First-principles data

Compound & Symmetry & Case & Functional & N(E) within ~0.2 eV of E$_F$ [states/eV per atom] \\
\hline
BaSrIrMg & R3m & -1.2% biaxial strain in the (0001) plane & OFR2 & 0.775 \\